Simulation summary

formula & symmetry & case & method & remark & result \\
\hline
CdGa2O4 & R3m & (01-12) surface & GGA-PBEsol & may be polar & surface energy γ 1.05 J/m² \\
Mo2SrO7 & P2_1/c & - & r²SCAN & - & bulk elastic modulus 9 GPa \\
TaHfCu6Te7I & Cm & - & r2SCAN+rVV10 & - & bulk elastic modulus 35 GPa \\
ZnInAl2As3Se & Pmm2 & temperature: 300 & Boltzmann equation in PET-MAD, on a structure that the potential relaxed and DFT didn't & - & wave-like tunneling fraction of κL at 300 K from the Boltzmann transport equation with a machine learning potential 0.56 %; four-phonon scattering fraction for heat-carrying phonons at 300 K (BTE, MLIP) 9.4 %; cutoff MFP giving half of the total lattice thermal conductivity at 300 K by the BTE with a machine-learned force field 155.1 nm; lattice thermal conductivity κa at 300 K (Boltzmann transport, ML potential) 12.47 W/(m K); MLIP-based phonon thermal conductivity in the b direction at 300 K from Boltzmann transport theory 16.05 W/(m K); lattice contribution to the c-axis thermal conductivity at 300 K from Boltzmann transport theory with a machine learning potential (MLP) 7.51 W/(m K) \\